Computed values

formula  space group  method  maximum local moment m_max [Bohr magnetons]  μ0M [T]  magnetic energy difference ΔE = E_other − EFM (lowest-energy other order) [meV per magnetic atom]
K2CrBr4F  P4/mmm  r2SCAN+U  2.53  0.00  -12